DFT results

compound	case	method	remark	result
fcc Cu(100) slab with one Si adsorbate atom per surface supercell	in-plane cell area 102 Å²	LAK + Boltzmann transport	the same calculation in r2SCAN missed its lab check	diffuse scattering fraction 1 - p (0 for specular scattering) 0.532; surface-scattering contribution to the resistivity–thickness product per surface, thick-film limit 6.07 μΩ cm nm; σ_diff per defect 53.7 Å²; Δ(ρt) relative to the clean surface, per defect per nm² 6.13 μΩ cm nm
fcc Ir(110) with one adsorbed Cl atom per cell	125 Å² surface cell	r²SCAN + Boltzmann transport	this method missed its lab check	diffuse scattering fraction 1 - p (0 for specular scattering) 0.555; (ρ_film − ρ0)·t/2 for a thick film with two identical surfaces, averaged over current directions 3.88 μΩ cm nm; resistivity size-effect coefficient per surface, Δρ × t, thick-film limit, transport along [1-10] 2.86 μΩ cm nm; resistivity size-effect coefficient per surface, Δρ × t, thick-film limit, transport along [001] 4.89 μΩ cm nm; σ_diff per defect 9.8 Å²; Δ(ρt) relative to the clean surface, per defect per nm² 0.68 μΩ cm nm
Ta2Si(110)-Ta (CuAl2 prototype), flat clean surface	slab cut with (Si) as the second layer, 0.75 Å beneath the top one, primitive surface mesh	PBEsol + Boltzmann transport	the same calculation in r2SCAN missed its lab check on pure metals; a lower electronic state was found but not used	diffuse scattering fraction 1 - p (0 for specular scattering) 0.225; (ρ_film − ρ0)·t/2 for a thick film with two identical surfaces, averaged over current directions 6.43 μΩ cm nm; resistivity size-effect coefficient per surface, Δρ × t, thick-film limit, transport along [001] 4.77 μΩ cm nm; resistivity size-effect coefficient per surface, Δρ × t, thick-film limit, transport along [1-10] 8.09 μΩ cm nm; pre-relaxation diffuseness 1 - p of electron scattering (0 if perfectly specular) 0.284; resistivity size-effect coefficient per surface, Δρ × t, thick-film limit, diffuse limit (p = 0) 28.51 μΩ cm nm
bcc Mo(110) with one adsorbed Mo atom per cell	112 Å² surface cell	PBEsol + Boltzmann transport	the same calculation in r2SCAN missed its lab check	diffuse scattering fraction 1 - p (0 for specular scattering) 0.436; (ρ_film − ρ0)·t/2 for a thick film with two identical surfaces, averaged over current directions 4.47 μΩ cm nm; resistivity size-effect coefficient per surface, Δρ × t, thick-film limit, transport along [001] 5.14 μΩ cm nm; resistivity size-effect coefficient per surface, Δρ × t, thick-film limit, transport along [1-10] 3.79 μΩ cm nm; σ_diff per defect 36.8 Å²; Δ(ρt) relative to the clean surface, per defect per nm² 3.77 μΩ cm nm
NiSi(011)-Si (MnP prototype), flat clean surface	slab cut with (Ni) as the second layer, 0.78 Å beneath the top one, primitive surface mesh	r²SCAN + Boltzmann transport	this method missed its lab check on pure metals	diffuse scattering fraction 1 - p (0 for specular scattering) 0.900; (ρ_film − ρ0)·t/2 for a thick film with two identical surfaces, averaged over current directions 20.26 μΩ cm nm; resistivity size-effect coefficient per surface, Δρ × t, thick-film limit, transport along [100] 11.32 μΩ cm nm; resistivity size-effect coefficient per surface, Δρ × t, thick-film limit, transport along [01-1] 29.18 μΩ cm nm; pre-relaxation diffuseness 1 - p of electron scattering (0 if perfectly specular) 0.899; resistivity size-effect coefficient per surface, Δρ × t, thick-film limit, diffuse limit (p = 0) 22.52 μΩ cm nm
Al-terminated fluorite PtAl2(111) with a flat, clean surface	slab cut with (Pt) as the second layer, 0.85 Å beneath the top one, primitive surface mesh	LAK + Boltzmann transport	the same calculation in r2SCAN missed its lab check on pure metals	diffuse scattering fraction 1 - p (0 for specular scattering) 0.709; surface-scattering contribution to the resistivity–thickness product per surface, thick-film limit 11.03 μΩ cm nm; pre-relaxation diffuseness 1 - p of electron scattering (0 if perfectly specular) 0.715; resistivity size-effect coefficient per surface, Δρ × t, thick-film limit, diffuse limit (p = 0) 15.57 μΩ cm nm
F/NiSi2(111), Si-terminated, CaF2-type substrate, one adsorbed F atom per cell	cut leaving the top layer 0.78 Å over a (Ni) layer, lateral cell area 151 Å²	PBEsol + Boltzmann transport	the same calculation in r2SCAN missed its lab check on pure metals	diffuse scattering fraction 1 - p (0 for specular scattering) 0.526; surface-scattering contribution to the resistivity–thickness product per surface, thick-film limit 14.91 μΩ cm nm; σ_diff per defect 4.3 Å²; Δ(ρt) relative to the clean surface, per defect per nm² 1.22 μΩ cm nm
Si-terminated fluorite CoSi2(111) under a thin melt-quenched Si3N4 layer	average over 2 samples of a layer with 48 atoms/nm², first interlayer spacing 0.77 Å as cut, measured to the next (Co) layer, 147 Å² surface supercell	PBEsol + Boltzmann transport	the same calculation in r2SCAN missed its lab check on pure metals; a learned potential made the layer	diffuse scattering fraction 1 - p (0 for specular scattering) 0.818; surface-scattering contribution to the resistivity–thickness product per surface, thick-film limit 15.21 μΩ cm nm
CsCl-type RhAl(110) under a thin melt-quenched SiC layer	layer of 44 atoms per nm², mean of 2 samples, 100 Å² surface cell	LAK + Boltzmann transport	the same calculation in r2SCAN missed its lab check on pure metals; a learned potential made the layer; a wider cell would probably scatter more	diffuse scattering fraction 1 - p (0 for specular scattering) 0.628; (ρ_film − ρ0)·t/2 for a thick film with two identical surfaces, averaged over current directions 18.38 μΩ cm nm; resistivity size-effect coefficient per surface, Δρ × t, thick-film limit, transport along [001] 23.22 μΩ cm nm; resistivity size-effect coefficient per surface, Δρ × t, thick-film limit, transport along [1-10] 13.62 μΩ cm nm
Al-terminated θ-CuAl2(110) with 8.0 N atoms per nm², deposited at random and annealed	mean of 2 samples, cut with its top layer 1.35 Å above the next (Al) layer, termination variant 1, 163 Å² surface cell	LAK + Boltzmann transport	the same calculation in r2SCAN missed its lab check on pure metals	diffuse scattering fraction 1 - p (0 for specular scattering) 0.911; (ρ_film − ρ0)·t/2 for a thick film with two identical surfaces, averaged over current directions 12.24 μΩ cm nm; resistivity size-effect coefficient per surface, Δρ × t, thick-film limit, transport along [001] 11.46 μΩ cm nm; resistivity size-effect coefficient per surface, Δρ × t, thick-film limit, transport along [1-10] 13.03 μΩ cm nm
CsCl-type OsAl(110) with 15.7 O atoms/nm², randomly deposited and annealed	arithmetic mean, n = 2 samples, simulation cell 102 Å² in area	r²SCAN + Boltzmann transport	this method missed its lab check on pure metals; the bare face reconstructs in this cell	diffuse scattering fraction 1 - p (0 for specular scattering) 0.718; (ρ_film − ρ0)·t/2 for a thick film with two identical surfaces, averaged over current directions 7.86 μΩ cm nm; resistivity size-effect coefficient per surface, Δρ × t, thick-film limit, transport along [001] 3.92 μΩ cm nm; resistivity size-effect coefficient per surface, Δρ × t, thick-film limit, transport along [1-10] 11.79 μΩ cm nm
D022 Al3Hf(112) with 7.8 O atoms per nm², deposited at random and annealed	mean of 2 samples, 116 Å² surface cell	PBEsol + Boltzmann transport	the same calculation in r2SCAN missed its lab check on pure metals	diffuse scattering fraction 1 - p (0 for specular scattering) 0.925; (ρ_film − ρ0)·t/2 for a thick film with two identical surfaces, averaged over current directions 24.44 μΩ cm nm; resistivity size-effect coefficient per surface, Δρ × t, thick-film limit, transport along [11-1] 29.52 μΩ cm nm; resistivity size-effect coefficient per surface, Δρ × t, thick-film limit, transport along [1-10] 19.36 μΩ cm nm
L12 Al3Li(111) with 8.1 O atoms per nm², deposited at random and annealed	arithmetic mean, n = 2 samples, simulation cell 111 Å² in area	r²SCAN + Boltzmann transport	this method missed its lab check on pure metals	diffuse scattering fraction 1 - p (0 for specular scattering) 0.879; surface-scattering contribution to the resistivity–thickness product per surface, thick-film limit 12.72 μΩ cm nm
fcc Rh(110) slab with one Cl adsorbate atom per surface supercell	in-plane cell area 123 Å²	LAK + Boltzmann transport	the same calculation in r2SCAN missed its lab check	diffuse scattering fraction 1 - p (0 for specular scattering) 0.600; (ρ_film − ρ0)·t/2 for a thick film with two identical surfaces, averaged over current directions 3.57 μΩ cm nm; resistivity size-effect coefficient per surface, Δρ × t, thick-film limit, transport along [1-10] 2.85 μΩ cm nm; resistivity size-effect coefficient per surface, Δρ × t, thick-film limit, transport along [001] 4.29 μΩ cm nm; σ_diff per defect 9.5 Å²; Δ(ρt) relative to the clean surface, per defect per nm² 0.56 μΩ cm nm
ruthenium (11-20) surface (hcp) with one chlorine adatom in each surface cell	in-plane cell area 80 Å²	LAK + Boltzmann transport	the same calculation in r2SCAN missed its lab check	diffuse scattering fraction 1 - p (0 for specular scattering) 0.744; (ρ_film − ρ0)·t/2 for a thick film with two identical surfaces, averaged over current directions 5.71 μΩ cm nm; resistivity size-effect coefficient per surface, Δρ × t, thick-film limit, transport along [0001] 2.97 μΩ cm nm; resistivity size-effect coefficient per surface, Δρ × t, thick-film limit, transport along [1-100] 8.45 μΩ cm nm; σ_diff per defect 7.8 Å²; Δ(ρt) relative to the clean surface, per defect per nm² 0.60 μΩ cm nm
bcc W(110) roughened by 0.75 monolayer of its own atoms on random lattice sites	arithmetic mean, n = 2 samples, simulation cell 114 Å² in area	PBEsol + Boltzmann transport	the same calculation in r2SCAN missed its lab check	diffuse scattering fraction 1 - p (0 for specular scattering) 0.643; (ρ_film − ρ0)·t/2 for a thick film with two identical surfaces, averaged over current directions 8.63 μΩ cm nm; resistivity size-effect coefficient per surface, Δρ × t, thick-film limit, transport along [001] 10.49 μΩ cm nm; resistivity size-effect coefficient per surface, Δρ × t, thick-film limit, transport along [1-10] 6.77 μΩ cm nm